According to RPBE on r²SCAN geometries, an additional platinum atom in the amorphous W$_{2}$C matrix (relaxed from the largest voids, mean over sites) (remark: the same calculation in r2SCAN missed its lab check; a learned potential made the glass; single hops understate the barrier to diffusion) has an energy barrier of the most facile single hop of 2.36 eV.
According to r2SCAN, Rh on Ga's site in Ga3AlP4 (P-43m) (an ordered alloy) (remark: this charge state isn't settled) has a closest rhodium–phosphorus distance, charge state 0 of 2.29 Å, a magnitude of the Rh displacement from its lattice site for defect charge 0 of 0.25 Å, a closest rhodium–phosphorus distance, charge state -1 of 2.33 Å and a magnitude of the Rh displacement from its lattice site for defect charge -1 of 0.01 Å.
At the r²SCAN+rVV10 level, polar Pca2₁ HfO$_{2}$ with cation-site fractions of 6.25% Sr and 12.5% Ta (stress-free, one quasi-random Hf26Ta4Sr2O64 cell, uniform polarization reversal through the tetragonal structure) shows an anion switching displacement relative to the cations (mean) of 0.548 Å and an effective charge per anion over the polarisation reversal path of -1.95 e.
At the optB88-vdW on rev-vdW-DF2 geometries level, an ordered monolayer of the amine C10H6F17N (R-NH2 → RNH2*, R = 1H,1H,2H,2H-perfluorodecyl) on bare Ru(0001) (2.65 molecules per nm², 1 per cell) (remark: this kind of calculation missed its lab check; such changes were mostly too negative; noisy by about 0.05 eV) shows a change in work function after coating (Δφ) of -1.28 eV.